crystal	symmetry	system	functional	remark	electron effective mass [mₑ]
In2GaAl2As5	R3m	-	r2SCAN	-	0.07
Ga4TeSeS2	Cm	-	PBEsol+D3(BJ)	-	0.17
GeSb2SeTe3	R3m	-	LDA	doubtful: the gap is so narrow that the bands may be inverted	0.11
hexagonal molybdenum ditelluride	-	2D slab, layer number N = 1	LDA	-	0.57
MoSeTe	Pm	-	PBE+D3(BJ)	doubtful	0.61
HfSnO4	P-4m2	-	LDA	-	0.29
Li2InGaO4	P-3m1	-	revPBE+D3(BJ)+U	-	0.33
Al3AsP2	Cmc2_1	-	PBE	doubtful	0.32
2H-WSSe	-	2D slab, layer number N = 1	r2SCAN	-	0.33
BaPbHf2O6	P4/mmm	-	r2SCAN	-	0.68
CaPbTi2O5S	Amm2	-	PBE	doubtful	1.00
1T-hafnium disulfide	P-3m1	2D slab, layer number N = 1	optB88-vdW	-	0.45